{"formula": "Ti2PbSrO6", "sg": "No. 121", "xc": "GGA-PBEsol", "lowest zone-centre optic mode frequency (negative when imaginary) [cm^-1]": -112.2}